DFT results

## monoclinic InGeS3 (space group #12)
r2SCAN+rVV10 results
formation energy from the elements: -0.49 eV atom⁻¹

## hexagonal platinum indium boride Pt6In5B2 (space group #189)
r²SCAN results
formation energy from the elements: -0.50 eV atom⁻¹

## trigonal ordered PbBr1.5Cl0.5 (space group #156)
r2SCAN+rVV10 results
mean energy of the filled chlorine 3p states measured from the valence band edge: -2.09 eV

## monoclinic holmium yttrium silver sulfide HoY2Ag3S6 (space group #12)
r2SCAN+rVV10 shifted to the HSE06 gap results
long-wavelength limit of the optical refractive index n∞: 2.56
ε∞: 6.56
index of refraction n for 589 nm light: 2.72
birefringence Δn at long wavelengths: 0.101
refractive-index anisotropy at 589 nm: 0.138
Abbe number: 13

## monoclinic cesium molybdenum oxide Cs2Mo3O10 (space group #15)
r²SCAN results
electron effective mass along c: 3.0 m_0

## triclinic iron phosphide FeP3 (space group #2)
r²SCAN results
n-type DOS effective mass: 3.0 m_0
effective density of states in the conduction band at 300 K: 1.3e+20 cm⁻³
E_CB2 − E_CB1: 0.23 eV
mh*: 2.7 m_0
m*_DOS,h: 3.4 m_0
effective density of states for holes at T = 300 K: 1.6e+20 cm⁻³

## Ta4Ni9Cu3 (space group Pmm2)
r²SCAN results
mean net atomic charge of Ta from Bader analysis: 1.34 e
mean net atomic charge of Ni from Bader analysis: -0.49 e
mean net atomic charge of Cu from Bader analysis: -0.31 e

## monoclinic PtAu2Sn8 intermetallic (space group #12)
r²SCAN results
mean Bader atomic volume of platinum: 24.9 Å³
mean Bader atomic volume of gold: 25.7 Å³
mean Bader atomic volume of tin: 25.1 Å³

## Li2TlGaSe4 (space group I-4)
r2SCAN+rVV10 shifted to the HSE06 gap results
theoretical blueshift of the absorption onset from the bandgap: 0.03 eV
direct absorption onset at α = 10 μm⁻¹: 2.75 eV
α_direct at λ = 589 nm: 0.00 per μm
ideal solar cell efficiency for a 0.5 μm thick absorber with direct absorption only: 17.5 %

## orthorhombic Sr2Ir3In5 intermetallic (space group #36)
r²SCAN results
worst-axis resistivity scaling figure of merit ρ0 × λ: 67.6 ×10⁻¹⁶ Ω m²

## monoclinic magnesium cadmium oxide Mg2CdO3 (space group #9)
r²SCAN results
mean Bader atomic volume of magnesium: 5.1 Å³
mean Bader atomic volume of cadmium: 17.2 Å³
mean Bader atomic volume of oxygen: 17.1 Å³

## rhombohedral Rb6OCl4 (space group #167)
r2SCAN+rVV10 results
compression modulus: 17 GPa

## Zr5Al4 (space group P63/mcm)
r²SCAN results
mean net atomic charge of Zr from Bader analysis: 0.84 e
mean net atomic charge of Al from Bader analysis: -1.05 e

## tetragonal iron nickel antimonide FeNi6Sb (space group #123)
r²SCAN results
mean net atomic charge of Fe from Bader analysis: 0.54 e
mean net atomic charge of Ni from Bader analysis: -0.14 e
mean net atomic charge of Sb from Bader analysis: 0.29 e

## tetragonal CaRh2In2 intermetallic (space group #127)
r²SCAN results
Ca 3d contribution to N(EF) in states per eV per Ca atom: 0.17
Rh 4d contribution to N(EF) in states per eV per Rh atom: 0.38
In 5s contribution to N(EF) in states per eV per In atom: 0.027
In 5p contribution to N(EF) in states per eV per In atom: 0.28

## tetragonal strontium iron tungsten oxide Sr5Fe3W2O15 (space group #87)
r2SCAN+U results
Vzz(W): 1.31 ×10²¹ V/m²
W-site field-gradient asymmetry parameter: 0.29

## hexagonal neodymium iridium boride NdIr3B2 (space group #191)
r²SCAN results
mean atomic volume: 13.7 Å³ per atom

## rhombohedral sodium thallium magnesium chloride Na3Tl3MgCl8 (space group #166)
r2SCAN+rVV10 results
formation energy from the elements: -1.76 eV atom⁻¹

## cubic calcium copper platinum oxide CaCu3Pt4O12 (space group #204)
r²SCAN results
abs(m_spin) on Cu (SOC): 0.61 μB

## orthorhombic Sc2ZnGa3 intermetallic (space group #69)
r²SCAN results
interband ε2 at 3 eV: 17
interband ε2 at 5 eV: 12

## monoclinic potassium gallium selenide K3GaSe3 (space group #14)
r2SCAN+rVV10 results
second-order elastic constant C46: -4.2 GPa

## triclinic C24H26Cr (space group #2)
r2SCAN+rVV10 results
mean net atomic charge of Cr from Bader analysis: 1.20 e
mean net atomic charge of C from Bader analysis: -0.08 e
mean net atomic charge of H from Bader analysis: 0.03 e

## monoclinic scandium americium tantalum oxide ScAm2TaO6 (space group #14)
r²SCAN results
net magnetization: 0.00 μ_B/atom

## Pt3B (space group P6322)
r²SCAN results
formation energy from the elements: -0.19 eV atom⁻¹